DFT results

compound & method & remark & energy change on adsorbing an isolated atom on the surface (negative if bound) [eV] \\
\hline
single Mo adatom on one pseudomorphic layer of Co grown on Cu(100) & r2SCAN+rVV10 & this method missed its lab check on metal adatoms; the adatom is metastable, as it's lower once it enters or rearranges the surface; the added element's arrangement is assumed & -3.656 \\
a single Mo adatom on one layer of pseudomorphic Ag on W(110) & PBEsol & the same calculation in r2SCAN+rVV10 missed its lab check on metal adatoms; the clean slab's structure differs between functionals; the added element's arrangement is assumed & -2.632 \\
a single Mn adatom on Ru(0001), with a full layer of H in fcc hollows & RPBE & the same calculation in r2SCAN+rVV10 missed its lab check on metal adatoms & -2.037 \\
Y monomer on monolayer MoS$_{2}$ & PBEsol & the same calculation in r2SCAN+rVV10 missed its lab check on metal adatoms & -2.709 \\
Mo adatom (single) on Mo(110), top layer Mo_3Co in composition & RPBE & the same calculation in r2SCAN+rVV10 missed its lab check on metal adatoms; the added element's arrangement is assumed & -4.790 \\
adsorbed Ni monomer on Si(100)-(2×1) with one H at each end of every surface dimer & HSE06+D3(BJ)//r2SCAN+rVV10 & the same calculation in r2SCAN+rVV10 missed its lab check on metal adatoms; the adatom is metastable, as it's lower once it enters or rearranges the surface; it lies within the top layers, so is no ordinary adatom & -3.073 \\
Cu monomer on Ta(110) with a quarter of the first-layer atoms replaced by Sb & PBEsol & the same calculation in r2SCAN+rVV10 missed its lab check on metal adatoms; probably depends on the cell's size; the added element's arrangement is assumed & -3.652 \\